Simulation summary

r2SCAN+U run on ScGaCr₂O₆ (R3) finished: other spins edge below the valence band top = 1.35 eV, other spins edge above the conduction band bottom = 0.52 eV
r2SCAN+rVV10 run on CdAsSe₂Cl (C2/m) finished: mean Bader basin volume (Cd) = 17.1 Å³, mean Bader basin volume (As) = 20.4 Å³, mean Bader basin volume (Se) = 27.7 Å³, mean Bader basin volume (Cl) = 31.9 Å³
r2SCAN meta-GGA run on Sr4Al6O12Se (I-43m) finished: distance to the next valence band = 0.00 eV
r2SCAN meta-GGA run on Rb2CeU3O12 (R-3m) finished: energy above hull = 65 meV/atom, cohesive energy = 6.26 eV/atom, density = 5.69 g/cm³, formation energy with spin-orbit coupling = -3.191 eV/atom
r2SCAN meta-GGA run on VNi₃Pd₁₂ (P4/mmm) finished: magnetic moment = 0.27 μB/atom
r2SCAN+rVV10 run on KSn2I6 (C2/m) finished: mean Bader charge (K) = 0.85 e, mean Bader charge (Sn) = 1.00 e, mean Bader charge (I) = -0.47 e
HSE06 hybrid DFT run on Gd₃OSF₅ (Pm) finished: theoretical least direct gap = 4.69 eV
r2SCAN+rVV10 run on BaHfS₃ (barium hafnium sulfide) (R3̄) finished: volume = 26.4 Å³/atom
r2SCAN meta-GGA run on HfTaCu (P4/nmm) finished: states at Fermi level with spin-orbit coupling = 0.80 per eV per atom, cohesive energy with spin-orbit coupling = 5.88 eV/atom
HSE06 hybrid DFT run on Bi4(P2Se6)3 (P-1) finished: theoretical band gap = 2.04 eV
r2SCAN+rVV10 run on Fr₂RbBiBr₆ (P2₁/c) finished: volume = 42.0 Å³/atom
r2SCAN shifted to the HSE06 gap run on CaAl₂SiO₆ (P2₁/c) finished: refractive index at long wavelengths = 1.69, electronic permittivity = 2.85, refractive index at 589 nm = 1.70, birefringence at long wavelengths = 0.026, birefringence at 589 nm = 0.026, Abbe number = 72 [expt.: CaAl2SiO6 (clinopyroxene, C2/c): refractive index 1.735 (at 589 nm, greatest principal value)]